DFT results

cubic CaZnMn<sub>4</sub>Se<sub>8</sub> (space group F-43m) by DFT-PBEsol (remark: not the ground state; doubtful: the cell and its end members may not have kept one structure) -> ΔE<sub>mix</sub> vs. Fd-3m ZnMn<sub>2</sub>Se<sub>4</sub> and Fd-3m CaMn<sub>2</sub>Se<sub>4</sub> 24.92 meV/atom